Q: What does r2SCAN meta-GGA give for dissolved Fe in MoN (space group Pnma) (rich limits set by the pure elements or spontaneous vacancies, ignoring other compounds) (remark: this method missed its lab check; the perfect host can distort, which makes this less sure; this route is in doubt)?
A: The equilibrium activation energy of diffusion by Mo vacancies, from its most stable site (Mo-rich) is 3.25 eV and the equilibrium activation energy of diffusion by Mo vacancies, from its most stable site (N-rich) is 2.22 eV.

Q: What does PBEsol on r²SCAN geometries give for dissolved Fe in trimolybdenum silicide (space group No. 223) (rich limits set by the pure elements or spontaneous vacancies, ignoring other compounds) (remark: the same calculation in r2SCAN missed its lab check; this route is in doubt)?
A: The equilibrium activation energy of diffusion by Mo vacancies, from its most stable site (Mo-rich) is 5.05 eV and the equilibrium activation energy of diffusion by Mo vacancies, from its most stable site (Si-rich) is 3.96 eV.